- a-InGaO (In:Ga = 3:1), In atom (bonded to 5 O; to 4 O without the defect; 3.83 Å from the defect) at an O vacancy holding one H (charge +1; as H on metal; the missing O was bonded to 2 In and 2 Ga; nearest metals Ga at 1.9 Å, In at 2.3 Å, Ga at 2.4 Å, In at 2.5 Å and Ga at 3.4 Å): HSE06 on r²SCAN geometries (remark: such values missed their lab check, which had only other elements; a learned potential made the glass; the structure isn't a minimum in HSE06; includes a lasting rearrangement of the glass) ¹¹⁵In C_Q -172 MHz
- a-InZnO (In:Zn = 5:1), In atom (neighbours O at 2.07, 2.08, 2.35 and 2.41 Å; H at 1.81 Å; nearest metal In at 3.22 Å; 1.81 Å from the defect) at an O vacancy with one H 2.8 Å away (charge -1; as H on metal; the missing O was bonded to 2 In and 1 Zn; the metals nearest to the vacant site are In at 1.8 Å, Zn at 1.9 Å, In at 2.5 Å, Zn at 2.7 Å and In at 3.6 Å): LAK on r²SCAN geometries (remark: such values missed their lab check, which had only other elements; a learned potential made the glass; it may ionize in a larger cell; metals trap two of the electrons, and in HSE06 such forms are almost never as stable as charge +1) ¹¹⁵In C_Q 339 MHz, η_Q 0.37
- amorphous In-Ga oxide (In:Ga = 2:1), In atom (bonded to 6 O; 3.32 Å from the defect) at an O vacancy holding one H (charge -1; as H on metal; the missing O was bonded to 2 In and 2 Ga; nearest metals In at 1.9 Å, Ga at 2.1 Å, In at 2.2 Å, Ga at 2.3 Å and Ga at 3.4 Å): LAK on r²SCAN geometries (remark: such values missed their lab check, which had only other elements; a learned potential made the glass; it may ionize in a larger cell; metals trap two of the electrons, and in HSE06 such forms are almost never as stable as charge +1; includes a lasting rearrangement of the glass) ¹¹⁵In C_Q -155 MHz
- amorphous In-Zn oxide (In:Zn = 2:1), In atom (with a share of the trapped electrons; neighbours O at 2.05, 2.08 and 2.14 Å; nearest metal In at 2.78 Å; 5.04 Å from the defect) at interstitial H (charge -1; as a hydroxyl; nearest metals Zn at 2.4 Å, In at 2.5 Å, Zn at 2.8 Å, Zn at 2.8 Å and Zn at 2.9 Å): HSE06 on r²SCAN geometries (remark: such values missed their lab check, which had only other elements; a learned potential made the glass; it may ionize in a larger cell; metals trap two of the electrons, and in HSE06 such forms are almost never as stable as charge +1; includes a lasting rearrangement of the glass) ¹¹⁵In C_Q -214 MHz, η_Q 0.85
- amorphous In-Ga oxide (In:Ga = 1:1), In atom (bonded to 5 O; 3.35 Å from the defect) at an O vacancy (charge +2; the missing O was bonded to 1 In and 2 Ga; nearest metals In at 2.4 Å, Ga at 2.9 Å, In at 3.3 Å, Ga at 3.4 Å and Ga at 3.5 Å): r2SCAN (remark: such values missed their lab check, which had only other elements; a learned potential made the glass; includes a lasting rearrangement of the glass) ¹¹⁵In C_Q 205 MHz, η_Q 0.49
- amorphous In-Ga-Zn oxide (In:Ga:Zn = 3:2:1), In atom (with a share of the trapped electrons; neighbours O at 2.15, 2.25, 2.27, 2.42 and 2.46 Å; nearest metal Ga at 2.98 Å; 1.86 Å from the defect) at an O vacancy (charge 0; the missing O was bonded to 2 In and 1 Ga; nearest metals In at 1.7 Å, In at 1.9 Å, Ga at 2.6 Å, Ga at 3.1 Å and Ga at 3.4 Å): r2SCAN (remark: such values missed their lab check, which had only other elements; a learned potential made the glass) ¹¹⁵In C_Q 126 MHz, η_Q 0.79
- amorphous In2O3, In atom (bonded to 5 O; 2.94 Å from the defect) at an O vacancy holding two H (charge 0; as two H on metals; the missing O was bonded to 4 In; nearest metals In at 2.1 Å, In at 2.2 Å, In at 2.4 Å, In at 2.9 Å and In at 3.9 Å): HSE06 on r²SCAN geometries (remark: such values missed their lab check, which had only other elements; a learned potential made the glass) ¹¹⁵In C_Q 271 MHz